Simulation summary

Q: What does r2SCAN+rVV10 give for a short-circuited TiB2(0001)/Hf0.5Zr0.5O2(001)/TiB2(0001) capacitor with a polar Pca2_1 film and Ti-terminated electrodes (8 cation planes thick, ordered alloy, AlB2-type TiB2 strained to fit the film, abrupt single-domain model, polarization counted from cubic fluorite, polarized from bottom to top, with one O moved from the film's outermost layer into the electrode at the top interface, one per 79 Å², neutral cell) (remark: not checked against measurements)?
A: The Bader electron transfer from the defect to the bottom electrode atoms is -0.05, the defect-induced Bader electron gain of the top electrode's own atoms is -1.51, the QTAIM charge of the moved O is -1.48 e and the z-depth of the moved O relative to the electrode's first metal plane (positive into the electrode) is 2.69 Å.

Task: estimate the r2SCAN+rVV10 result for a zero-bias MIM junction of FE ZrO2(001) (Pca2_1) with Ir(110) on both sides (8 cation planes thick, fcc Ir strained to fit the film, abrupt single-domain model, polarization counted from cubic fluorite, polarized from bottom to top, with one O moved from the film's outermost layer into the electrode at the top interface, one per 80 Å², neutral cell) (remark: not checked against measurements; an electrode reconstructed; the defect may be spread over several sites).
Answer: Bader electron transfer from the defect to the bottom electrode atoms -0.07, defect-induced Bader electron gain of the top electrode's own atoms 0.31, QTAIM charge of the moved O -0.84 e and z-depth of the moved O relative to the electrode's first metal plane (positive into the electrode) 1.59 Å